{"compound": "Pd6Au5In", "space_group": "Immm", "method": "DFT-r2SCAN", "colour CIELAB (L*)": 82, "colour CIELAB (a*)": 0.00, "colour CIELAB (b*)": 6, "colour CIELAB (C*)": 6}
{"compound": "Cr4AlSi", "space_group": "P4/mmm", "method": "DFT-r2SCAN", "colour CIELAB (L*)": 77, "colour CIELAB (a*)": 0.00, "colour CIELAB (b*)": -3, "colour CIELAB (C*)": 3}
{"compound": "SrCaRhP", "space_group": "Amm2", "method": "DFT-r2SCAN", "colour CIELAB (L*)": 72, "colour CIELAB (a*)": 2, "colour CIELAB (b*)": -1, "colour CIELAB (C*)": 3}
{"compound": "CaAg2ZnGa", "space_group": "Imm2", "method": "DFT-r2SCAN", "colour CIELAB (L*)": 91, "colour CIELAB (a*)": -5, "colour CIELAB (b*)": 8, "colour CIELAB (C*)": 9}